Formula & Symmetry & Functional & Remark & ΔH$_{f}$ [eV/atom] & measured \\
\hline
tetragonal Mo$_{2}$CaBaN$_{2}$ & P$\bar{4}$m2 & MS-PBEl & - & -0.1 & - \\
tetragonal NaScBa$_{2}$O$_{4}$ & P4/mmm & GGA-PBEsol & - & -2.7 & - \\
A15 SnMo$_{3}$ & - & HSE06 hybrid DFT & doubtful: it includes the strain energy of another functional's geometry & 0.1 & - \\
AlSc2In & Pmmm & MACE-MPA-0 (machine-learned potential) & - & -0.4 & - \\
monoclinic BiCaF$_{5}$ & C2/c & SOGGA & - & -3.0 & - \\
SrAu2P & I-4m2 & DFT-LDA & doubtful: it includes the strain energy of another functional's geometry & -0.7 & - \\
Ge2C & I-4m2 & r2SCAN meta-GGA & - & 0.5 & - \\
Sn5GeC4 & Imm2 & AM05 & - & 0.8 & - \\
monoclinic LuLaNSeF & C2/m & BLYP & doubtful: it includes the strain energy of another functional's geometry & -2.4 & - \\
trigonal Ni$_{9}$SnMn$_{2}$ & P$\bar{3}$m1 & HSE06 hybrid DFT & - & -0.2 & - \\
rhombohedral Pt$_{2}$PdSb$_{2}$ & R$\bar{3}$m & HSE06 hybrid DFT & - & -0.6 & - \\
CsRbPb2I6 & Pmn21 & GGA-PBEsol & - & -1.2 & - \\
tetragonal KCsH$_{2}$I$_{4}$ & I422 & MS0 & - & -0.9 & - \\
hexagonal VTiGe & P$\bar{6}$2m & HSE06 hybrid DFT & doubtful: it includes the strain energy of another functional's geometry & -0.7 & - \\
Ag2PbZrS2Se2 & C2 & HSE06 hybrid DFT & doubtful: it relaxed to a cell whose proportions differ from the given one's by over 8% & -0.7 & - \\
orthorhombic HfSi & Cmcm & r2SCAN meta-GGA & - & -0.9 & HfSi (Pnma): formation enthalpy -0.737 eV/atom (298 K, listed as formation energy) \\
tetragonal Ru$_{4}$Ti$_{4}$C$_{3}$N & I4mm & r2SCAN meta-GGA & - & -0.8 & - \\
cubic Ti$_{3}$As$_{4}$ & I$\bar{4}$3d & GGA-PBEsol & - & -0.7 & - \\
NaAuSe & F-43m & rSCAN & - & -0.5 & - \\
monoclinic AuRbKBr$_{3}$F & Pm & GGA-PBEsol & - & -1.4 & - \\
FeIr3 & P2/m & r2SCAN meta-GGA & - & -0.1 & - \\
monoclinic SnZrSSe$_{3}$ & Cm & r²SCAN+D3(BJ) & - & -1.1 & - \\
cubic Al$_{2}$Sc$_{6}$O & Fm$\bar{3}$m & GGA-PBEsol & - & -1.0 & - \\
trigonal Ag$_{2}$PdF$_{6}$ & P$\bar{3}$1m & r2SCAN meta-GGA & - & -1.4 & - \\
ordered Ti$_3$Mo$_{0.5}$W$_{0.5}$Co$_2$ & I4/mmm, No. 139 & SevenNet-0 (machine-learned potential) & - & -0.4 & - \\
SrY2P & R-3m & optB88-vdW & - & -0.7 & - \\
NaCl-type AlP & - & HSE06 hybrid DFT & doubtful: it includes the strain energy of another functional's geometry & -0.4 & AlP (F-43m): formation enthalpy -39.8 kcal/mol, or -0.863 eV/atom (298 K) \\
rhombohedral Zn$_{2}$Hg$_{3}$S$_{5}$ & R3m & DFT-LDA & doubtful: it includes the strain energy of another functional's geometry & -0.5 & - \\
tetragonal IrCa$_{2}$H$_{5}$ & I4mm & RPA@r²SCAN & - & -0.6 & - \\
Sc6Bi2PS3 & C2/m & HSE06 hybrid DFT & - & -1.5 & - \\
rhombohedral LaAgTe$_{2}$ & R$\bar{3}$m & GGA-PBEsol & - & -0.9 & - \\
cubic Hf$_{3}$MgC$_{4}$ & Pm$\bar{3}$m & GGA-PBEsol & - & -0.4 & - \\